Calculated properties

Formula; Space group; Case; Functional; Remark; Result; measured
C1 N1 Ti2; Pmmn; -0.8% [100] uniaxial strain; GGA-PBEsol; -; "N(E) within ~0.2 eV of E_F 0.283 states/eV per atom; energy difference ΔE with respect to the unstrained lattice 0.982 meV/atom; axial stress under uniaxial loading (tensile positive) -3.992 GPa"; -
CsCl-type CoGa; -; +3% biaxial strain in (110), no Poisson relaxation; GGA-PBE; -; "N(E) within ~0.2 eV of E_F 0.681 states/eV per atom; average Fermi velocity 2.552 10⁵ m/s; energy difference ΔE with respect to the unstrained lattice 24.19 meV/atom; mean in-plane normal stress in the tension-positive convention 10.28 GPa"; -
Ca6 Cd1 Sr1; P4/mmm; ε_biax = +0.8% in the (001) plane; GGA-PBEsol; -; "N(E) within ~0.2 eV of E_F 1.033 states/eV per atom; energy difference ΔE with respect to the unstrained lattice 0.121 meV/atom; mean in-plane normal stress in the tension-positive convention 0.119 GPa"; -
Zr2SiGe; Pmn21; -2% biaxial strain in the (001) plane; r²SCAN; -; N(E) within ~0.2 eV of E_F 0.237 states/eV per atom; -
C1 N1 Nb1 W1; Pmma; ε_biax = -1.5% in the (001) plane; GGA-PBE; -; "N(E) within ~0.2 eV of E_F 0.230 states/eV per atom; energy difference ΔE with respect to the unstrained lattice 10.49 meV/atom; mean in-plane normal stress in the tension-positive convention -11.04 GPa"; -
Ag1 In1 Li4 Si2; R3̄m; -; TPSS; -; N(E) within ~0.2 eV of E_F 0.317 states/eV per atom; -
Hf4 Mg1 Pt1; C2/m; -; GGA-PBEsol; -; N(E) within ~0.2 eV of E_F 0.648 states/eV per atom; -
CdFe4P4S; I4/mmm; -; r²SCAN; -; "N(E) within ~0.2 eV of E_F 0.789 states/eV per atom; spin polarisation in the vicinity of the Fermi level -33.24 %; largest local spin magnetic moment μ_spin 2.182 μ_B"; -
Nb1 O4 Ti1; I4̄m2; ε_biax = +2.4% in the (001) plane; rSCAN; -; N(E) within ~0.2 eV of E_F 0.622 states/eV per atom; -
RuCo; R-3m; -; GGA-PBEsol; not the ground state; "N(E) within ~0.2 eV of E_F 1.382 states/eV per atom; average Fermi velocity 4.054 10⁵ m/s; spin polarisation in the vicinity of the Fermi level -17.67 %; largest local spin magnetic moment μ_spin 1.146 μ_B"; -
Pt3 Sn2 Zn3; Pmm2; -; r²SCAN+rVV10; -; N(E) within ~0.2 eV of E_F 0.352 states/eV per atom; -
cubic Laves phase ZrV₂; -; -; GGA-PBEsol; -; N(E) within ~0.2 eV of E_F 1.871 states/eV per atom; -
Nb1 Ta1 W2; P2/m; ε_biax = -2.4% in the (001) plane; GGA-PBE; -; "N(E) within ~0.2 eV of E_F 0.669 states/eV per atom; average Fermi velocity 5.936 10⁵ m/s; mean in-plane normal stress in the tension-positive convention -7.500 GPa"; -
Fe2SeS; Pmc21; -; r²SCAN; doubtful; N(E) within ~0.2 eV of E_F 0.426 states/eV per atom; -
fluorite-type LuH2; Fm-3m; -1% biaxial strain in the (001) plane; r²SCAN; -; "N(E) within ~0.2 eV of E_F 0.181 states/eV per atom; average Fermi velocity 7.693 10⁵ m/s; energy difference ΔE with respect to the unstrained lattice 1.573 meV/atom; mean in-plane normal stress in the tension-positive convention -1.649 GPa"; -
Ag2 Cu5 Mn3; P4/mmm; -; LDA; -; "N(E) within ~0.2 eV of E_F 0.659 states/eV per atom; spin polarisation in the vicinity of the Fermi level -57.49 %; largest local spin magnetic moment μ_spin 3.244 μ_B"; -
InPbS; R-3m; -; rev-vdW-DF2; -; N(E) within ~0.2 eV of E_F 0.581 states/eV per atom; -
Ni2 Sc1; Fd3̄m; ε_biax = -1% in the (001) plane; GGA-PBE; -; "N(E) within ~0.2 eV of E_F 0.765 states/eV per atom; energy difference ΔE with respect to the unstrained lattice 1.749 meV/atom; mean in-plane normal stress in the tension-positive convention -2.051 GPa"; -
CrMn3Ge4; R3; -2.4% uniaxial strain along [0001]; GGA-PBE; -; "N(E) within ~0.2 eV of E_F 0.710 states/eV per atom; spin polarisation in the vicinity of the Fermi level 19.48 %; largest local spin magnetic moment μ_spin 2.027 μ_B; energy difference ΔE with respect to the unstrained lattice 3.362 meV/atom; axial stress under uniaxial loading (tensile positive) -3.074 GPa"; -
Ta1 W1; Cmmm; ε_biax = -1.2% in the (001) plane; LAK; -; "N(E) within ~0.2 eV of E_F 0.787 states/eV per atom; average Fermi velocity 5.966 10⁵ m/s; energy difference ΔE with respect to the unstrained lattice 4.332 meV/atom; mean in-plane normal stress in the tension-positive convention -2.977 GPa"; -
N5 Nb3 Ta2; R3̄m; -; LAK; -; N(E) within ~0.2 eV of E_F 0.435 states/eV per atom; -
Ag1 Al5; P2/m; -; GGA-PBE; doubtful: the k-mesh, or the interpolation on it, may be too coarse; N(E) within ~0.2 eV of E_F 0.381 states/eV per atom; -
chromium monocarbide; P6̄m2; fixed MoC cell; GGA-PBEsol; -; "N(E) within ~0.2 eV of E_F 0.427 states/eV per atom; average Fermi velocity 2.865 10⁵ m/s; largest local spin magnetic moment μ_spin 0.000 μ_B"; -
Ca1 Cu1 O4 Sn1; I4mm; at a pressure of 3 GPa; GGA-PBEsol; -; N(E) within ~0.2 eV of E_F 0.103 states/eV per atom; -
YGa6; Pm-3m; -; r²SCAN; -; N(E) within ~0.2 eV of E_F 0.615 states/eV per atom; -
Ba2 O6 Pb1 Ru1; P4/mmm; +3.6% axial strain along [100] at fixed cross-section; GGA-PBE; -; "N(E) within ~0.2 eV of E_F 0.156 states/eV per atom; spin polarisation in the vicinity of the Fermi level -12.12 %; largest local spin magnetic moment μ_spin 1.870 μ_B"; -
Ga1 In1 Li1 Pt1; F4̄3m; -; LDA; -; "N(E) within ~0.2 eV of E_F 0.227 states/eV per atom; average Fermi velocity 10.90 10⁵ m/s"; -
nickel; Fm3̄m; -; WC; -; "N(E) within ~0.2 eV of E_F 1.629 states/eV per atom; average Fermi velocity 2.896 10⁵ m/s; spin polarisation in the vicinity of the Fermi level -78.83 %; largest local spin magnetic moment μ_spin 0.636 μ_B"; ordered moment = 0.6 μB (fcc, for Ni, 0 K, neutron diffraction)
Mn1 O6 Sn1 Sr2; P4/mmm; -; GGA-PBE; "not the ground state; doubtful"; "N(E) within ~0.2 eV of E_F 0.123 states/eV per atom; spin polarisation in the vicinity of the Fermi level 60.38 %"; -
alpha-manganese monoarsenide; P6₃/mmc; -; rVV10; -; "N(E) within ~0.2 eV of E_F 0.748 states/eV per atom; average Fermi velocity 3.184 10⁵ m/s; spin polarisation in the vicinity of the Fermi level -20.37 %; largest local spin magnetic moment μ_spin 2.798 μ_B"; ordered moment = 3.5 μB (NiAs type, powder, for Mn, 130 K, magnetic form factor extrapolated to zero scattering vector, neutron diffraction)
C4 V1 Zr3; Pm3̄m; ε_biax = +1% in the (110) plane; r²SCAN; -; "N(E) within ~0.2 eV of E_F 0.329 states/eV per atom; energy difference ΔE with respect to the unstrained lattice 3.919 meV/atom; mean in-plane normal stress in the tension-positive convention 5.128 GPa"; -
Hf1 N4 Nb2 Zr1; P2/m; fixed HfTiNb₂N₄ cell; r²SCAN+rVV10; -; N(E) within ~0.2 eV of E_F 0.315 states/eV per atom; -